| Compound | Symmetry | System | Theory | Computed bandgap energy [eV] |
|---|---|---|---|---|
| InGaAl2N4 | P3m1 | +2% biaxial strain in the (0001) plane | PBE+D3 | 1.21 |